{"formula": "LiICl2", "sg": "P6_3/mmc", "xc": "DFT (PBEsol)", "remark": "doubtful", "mean electronic relative permittivity": 4.074, "long-wavelength refractive index (mean over directions)": 2.018}
{"formula": "Sr3Ti2ZrO9", "sg": "P-3m1", "xc": "MACE-MPA-0 (machine-learned potential)", "volume [Å³/atom]": 13.1}
{"formula": "MgYPdAg", "sg": "R3m", "case": "on the lattice of MgLaPdAg", "xc": "hybrid DFT (HSE06)", "density of states within about 0.2 eV of the Fermi level [states/eV per atom]": 0.538, "mean Fermi velocity [10⁵ m/s]": 5.990}
{"formula": "ZrS", "sg": "P4/nmm", "case": "+0.8% biaxial strain in the (110) plane", "xc": "HSE12s", "remark": "doubtful", "mean Fermi velocity [10⁵ m/s]": 4.913}
{"formula": "ordered W2.5Mo0.5Al", "sg": "P-4m2", "xc": "hybrid DFT (HSE06)", "volume [Å³/atom]": 15.2}
{"formula": "Co4AlInGaGe", "sg": "Pmm2", "xc": "PBEsol+SOC", "density of states within about 0.4 eV of the Fermi level [states/eV per atom]": 0.603, "largest spin moment on one atom [μB]": 0.604, "largest orbital moment on one atom, in size [μB]": 0.030}
{"formula": "ScPd2Zn3", "sg": "P6/mmm", "xc": "WC", "theoretical band gap [eV]": 0.00}
{"formula": "Cu2Ga2SO3", "sg": "Cm", "case": "on the lattice of Cu2In2SO3", "xc": "evGW0@PBEsol", "theoretical band gap [eV]": 1.41}
{"formula": "PbMgSnSe3", "sg": "Imm2", "xc": "mBEEF", "volume [Å³/atom]": 26.0}
{"formula": "Ga2Al3N5", "sg": "I4/mmm", "case": "at 6 GPa", "xc": "DFT (PBEsol)", "lowest optical phonon at the zone centre (negative if imaginary) [cm⁻¹]": 147.3, "mean lattice thermal conductivity at 300 K [W/(m K)]": 29.59, "lattice thermal conductivity across the c axis at 300 K [W/(m K)]": 32.56, "mean lattice thermal conductivity at 300 K with a single isotope of each element [W/(m K)]": 29.79}
{"formula": "SrRhGa6", "sg": "P4/mmm", "xc": "DFT (PBEsol)", "remark": "without LO-TO splitting", "highest zone-center phonon [cm-1]": 238}
{"formula": "WMoC2", "sg": "Pmm2", "xc": "DFT (PBEsol)", "remark": "without LO-TO splitting", "highest zone-center phonon [cm-1]": 689}
{"formula": "Sc2NiSb", "sg": "Amm2", "xc": "DFT (r2SCAN)", "lowest optical phonon at the zone centre (negative if imaginary) [cm⁻¹]": 92.64}
{"formula": "Ag7TaO6", "sg": "R3", "xc": "DFT (PBEsol)", "formation energy [eV/atom]": -0.65}
{"formula": "WRu2Cu", "sg": "Fm-3m", "xc": "DFT (PBEsol)", "Poisson's ratio (Hill average)": 0.375}
{"formula": "Sr2ScAg3", "sg": "P4/mmm", "xc": "hybrid DFT (HSE06)", "density of states within about 0.2 eV of the Fermi level [states/eV per atom]": 0.671}
{"formula": "NiAu3", "sg": "P4/mmm", "xc": "DFT (r2SCAN)", "formation energy [eV/atom]": 0.06}
{"formula": "Ca5OSe4", "sg": "I-4m2", "xc": "DFT (r2SCAN)", "remark": "without LO-TO splitting", "highest zone-center phonon [cm-1]": 326}
{"formula": "Ni2Li", "sg": "P-3m1", "xc": "DFT (r2SCAN)", "lattice constant a [Å]": 2.470, "lattice constant c [Å]": 6.263, "density [g/cm³]": 6.240, "mean distance to the nearest neighbour [Å]": 2.450, "mean distance from Li to its 12 nearest neighbours [Å]": 2.521}
{"formula": "Ti2ZnN", "sg": "P6_3/mmc", "case": "+2% biaxial strain in the (0001) plane", "xc": "DFT (r2SCAN)", "volume [Å³/atom]": 13.4}
{"formula": "CaAuZn2Si", "sg": "I4mm", "case": "-1.2% uniaxial strain along [100]", "xc": "DFT (PBEsol)", "volume [Å³/atom]": 18.2}
{"formula": "Sr3BiO", "sg": "Pm-3m", "xc": "DFT (PBEsol)", "bulk modulus [GPa]": 42}
{"formula": "CaRhN", "sg": "P4/mmm", "xc": "DFT (r2SCAN)", "volume [Å³/atom]": 16.1}
{"formula": "half-Heusler TiIrAs", "xc": "MS0", "volume [Å³/atom]": 17.0}